DFT results

initially bare Mo(110), then modified (added Br: 1.2 per nm²), recoil ejection of Br from the surface, kick along the outward normal to the Br atom, which has 3 Br-Mo bonds to the surface and is outermost, 0.84 nm² cell at 0 K, one trajectory after a recoil of 4.379 eV by r2SCAN molecular dynamics → largest force drawing Br back toward the surface 1.91 eV/Å, outward normal displacement of Br at peak force 0.70 angstrom, trajectory angle to the surface normal upon detachment of the bromine 3 °, tangential kinetic energy of the bromine atom as it breaks free of the surface 0.00 eV, E_k(slab) when the Br gets clear of the surface 0.08 eV, largest displacement of any substrate atom when the bromine atom breaks free of the surface 0.17 angstrom
hydroxylated monoclinic HfO2(-111), with 2.3 terminal OH and 2.3 bridging OH per nm², then modified (OH replaced by Br: 0.8 per nm²), recoil ejection of Br from the surface, kick along the outward normal to the Br atom, which has 3 Br-Hf bonds to the surface and is outermost, 1.31 nm² cell at 0 K, one trajectory after a recoil of 5.641 eV by r2SCAN molecular dynamics → largest force drawing Br back toward the surface 1.35 eV/Å, outward normal displacement of Br at peak force 0.69 angstrom, trajectory angle to the surface normal upon detachment of the bromine 1 °, tangential kinetic energy of the bromine atom as it breaks free of the surface 0.00 eV, E_k(slab) when the Br gets clear of the surface 0.11 eV, largest displacement of any substrate atom when the bromine atom breaks free of the surface 0.48 angstrom
p(2×2)-reconstructed Ge(100) slab (initially adsorbate-free, tilted dimers) with Br added at a surface density of 3.1 nm⁻², recoil ejection of Br from the surface, PKA: outermost Br with 1 Br–Ge bond to the surface, E_PKA = 3.893 eV, direction: outward normal, cell: 1.28 nm², temperature: 0 K, one trajectory by r2SCAN molecular dynamics → largest force drawing Br back toward the surface 2.02 eV/Å, outward normal displacement of Br at peak force 0.60 angstrom, trajectory angle to the surface normal upon detachment of the bromine 20 °, tangential kinetic energy of the bromine atom as it breaks free of the surface 0.06 eV, E_k(slab) when the Br gets clear of the surface 0.26 eV, largest displacement of any substrate atom when the bromine atom breaks free of the surface 0.82 angstrom